{"compound": "ordered AlSe0.5S0.5", "space_group": "#186", "method": "PET-OMat-S+D3(BJ) (machine-learned potential)", "energy of formation [eV/atom]": -0.77}